Computed values

| Compound | System | Theory | Remark | Result |
|---|---|---|---|---|
| NH3-promoted aqueous hydrolysis of the Si-Si bond of Si(SiH3)F2-SiH3 (Si cluster model) | 1 M etchant, 3 more waters treated explicitly, associative channel | LC-ωPBE-D3(BJ)/SMD//B3LYP-D4 | this method missed its lab check | overall free-energy barrier ΔG‡ (25 °C, largest climb from the reactants or any earlier minimum) 61.7 kJ/mol; decadic logarithm of the Eyring–Polanyi rate per bond in s⁻¹ at 25 °C with etchant at 1 mol dm⁻³ 2.0 |
| Ta-O bond breaking by H2O2(aq), without O-O scission, in Ta2O5 modeled as a TaO(OH)2-OTaO(OH)2 cluster | pathway with the entering group first bound to the metal, at 1 M etchant with 3 more explicit waters | r2SCAN-D4/SMD//B3LYP-D4 | this method missed its lab check; the metal has fewer neighbors than in many solids, so may react far more easily than its film; the metal may hold too few waters; ωB97M-V's barriers on metals are below measured ones; forms with a further bridge, which can be much lower, were left out | overall free-energy barrier ΔG‡ (25 °C, largest climb from the reactants or any earlier minimum) 59.8 kJ/mol; decadic logarithm of the Eyring–Polanyi rate per bond in s⁻¹ at 25 °C with etchant at 1 mol dm⁻³ 2.3 |
| the aqueous oxidation of the Si-Ge bond of SiH(SiH3)2-GeH3 (a cluster model of SiGe) by peracetic acid | 3 further explicit waters, etchant at 1 mol/L, one-step oxidation | ωB97M-V/C-PCM//B3LYP-D4 | this method missed its lab check; ωB97M-V's barriers for Ge and SiGe are far above those from measured etch rates | overall free-energy barrier ΔG‡ (25 °C, largest climb from the reactants or any earlier minimum) 137.3 kJ/mol; decadic logarithm of the Eyring–Polanyi rate per bond in s⁻¹ at 25 °C with etchant at 1 mol dm⁻³ -11.3 |
| Si–N hydrolysis (cluster: Si(NH2)3-NHBH2, model for: SiBN, reagent and solvent: water) | 3 additional explicit water molecules, pure water, associative pathway, not the lowest one found | ωB97M-V/SMD//B3LYP-D4 | this method missed its lab check; ωB97M-V's Si-N barriers are far below those from measured etch rates | overall free-energy barrier ΔG‡ (25 °C, largest climb from the reactants or any earlier minimum) 109.1 kJ/mol |
| breaking of the Ge-O bond in a cluster model of SiGe oxide, GeF3-OSiH3, on reaction with H3PO4 in the aqueous phase | 1 M etchant, 3 more waters treated explicitly, associative channel | ωB97M-V/C-PCM//B3LYP-D4 | this method missed its lab check | overall free-energy barrier ΔG‡ (25 °C, largest climb from the reactants or any earlier minimum) 57.9 kJ/mol; decadic logarithm of the Eyring–Polanyi rate per bond in s⁻¹ at 25 °C with etchant at 1 mol dm⁻³ 2.6 |
| In–Sb bond scission in InCl2(H2O)-SbH2, a molecular model of InSb, via acidic hydrolysis with H3O⁺ in water | hydrolytic pathway, 1 M etchant, 3 added explicit waters | PBE0-D3(BJ)/SMD//B3LYP-D4 | this method missed its lab check; the metal has fewer neighbors than in many solids, so may react far more easily than its film; the metal may hold too few waters; ωB97M-V's barriers on metals are below measured ones | overall free-energy barrier ΔG‡ (25 °C, largest climb from the reactants or any earlier minimum) 98.8 kJ/mol; decadic logarithm of the Eyring–Polanyi rate per bond in s⁻¹ at 25 °C with etchant at 1 mol dm⁻³ -4.5 |
| the aqueous cleavage of the Si-C bond of SiF3-CH3 (a cluster model of a low-k organosilicate) by two HF | 3 further explicit waters, etchant at 1 mol/L, its parts already together, associative path | DLPNO-CCSD(T)/CBS//B3LYP-D4 plus ωB97M-V/SMD solvation | this method missed its lab check | overall free-energy barrier ΔG‡ (25 °C, largest climb from the reactants or any earlier minimum) 151.9 kJ/mol; log10 k (Eyring, per bond, k in s⁻¹, 25 °C, 1 M preassociated etchant) -13.8 |
| oxidation of the silicon model compound Si(SiH3)2F–H at the Si–H bond with AcOOH in water | 3 additional explicit water molecules, 1 M etchant, stepwise oxidation | LC-ωPBE-D3(BJ)/SMD//B3LYP-D4 | this method missed its lab check | overall free-energy barrier ΔG‡ (25 °C, largest climb from the reactants or any earlier minimum) 102.2 kJ/mol; decadic logarithm of the Eyring–Polanyi rate per bond in s⁻¹ at 25 °C with etchant at 1 mol dm⁻³ -5.1 |
| breaking of the Si-O bond in a cluster model of SiO2, Si(OSiH3)2(OH)-OSiH3, on reaction with HF2⁻ in the aqueous phase | 1 M etchant, 3 more waters treated explicitly, associative channel | ωB97M-V/C-PCM//B3LYP-D4 | this method missed its lab check | overall free-energy barrier ΔG‡ (25 °C, largest climb from the reactants or any earlier minimum) 48.1 kJ/mol; decadic logarithm of the Eyring–Polanyi rate per bond in s⁻¹ at 25 °C with etchant at 1 mol dm⁻³ 4.4 |
| aqueous cleavage of the Si-O bond of Si(OH)3-OCH3 (a cluster model of deposited SiO2) by OH⁻ | 1 M etchant, 3 more waters treated explicitly, associative channel | r2SCAN-D4/SMD//B3LYP-D4 | this method missed its lab check | overall free-energy barrier ΔG‡ (25 °C, largest climb from the reactants or any earlier minimum) 48.1 kJ/mol; decadic logarithm of the Eyring–Polanyi rate per bond in s⁻¹ at 25 °C with etchant at 1 mol dm⁻³ 4.4 |
| Zr–O hydrolysis (cluster: Zr(OH)3-OZr(OH)3, model for: ZrO2, reagent and solvent: water) | pure-water hydrolysis, 3 explicit water molecules added | ωB97M-V/SMD//B3LYP-D4 | this method missed its lab check; the metal has fewer neighbors than in many solids, so may react far more easily than its film; the metal may hold too few waters; ωB97M-V's barriers on metals are below measured ones; forms with a further bridge, which can be much lower, were left out | overall free-energy barrier ΔG‡ (25 °C, largest climb from the reactants or any earlier minimum) 54.5 kJ/mol; decadic logarithm of the Eyring–Polanyi rate per bond in s⁻¹ at 25 °C in neat water 3.2 |
| the aqueous oxidation of the Si-H bond of SiH(SiH3)2-H (a cluster model of silicon) by H2SO5 | 3 further explicit waters, etchant at 1 mol/L, its parts already together, one-step oxidation | LC-ωPBE-D3(BJ)/SMD//B3LYP-D4 | this method missed its lab check; B3LYP-D4 and ωB97M-V disagree, so the saddle may be misplaced | overall free-energy barrier ΔG‡ (25 °C, largest climb from the reactants or any earlier minimum) 163.7 kJ/mol; log10 k (Eyring, per bond, k in s⁻¹, 25 °C, 1 M preassociated etchant) -15.9 |